{"formula": "a-InGaZnO4 at a low density of 5.53 g/cm³", "case": "O atom (of those within 4 Å) whose 1s level changes most at an O vacancy (charge 0)", "xc": "r2SCAN with a full core hole", "remark": "such values missed their lab check; a learned potential made the glass; some sites may ionize in a larger cell; some sites include a lasting rearrangement of the glass", "O K-edge NEXAFS centroid position (528 to 548 eV, broadened by 1 eV, energy axis calibrated on the experimental ZnO peak, mean of 16 absorbing sites) [eV]": 538.61, "O K-edge NEXAFS centroid position over 528–548 eV, lowest among 16 sites, after broadening by 1 eV and aligning to the peak measured for ZnO [eV]": 538.28, "spectral centre of mass of the O K-edge absorption (528 to 548 eV, 1 eV smearing, calibrated using the measured peak of ZnO, maximum among 16 sites) [eV]": 539.03, "1-sigma spread of the intensity-weighted mean energy of the O K-edge absorption over 16 sites [eV]": 0.25, "intensity-weighted mean energy of the O K-edge absorption from 528 to 548 eV, averaged over the 3 sites bonded to 2 gallium and 1 zinc atoms, with 1 eV broadening and calibration to the measured peak of ZnO [eV]": 538.73, "center of gravity of the O K-edge absorption from 528 to 548 eV (mean of the 5 sites coordinated to 1 In, 1 Ga and 1 Zn, with 1 eV broadening, energy scale calibrated to the measured ZnO peak) [eV]": 538.67}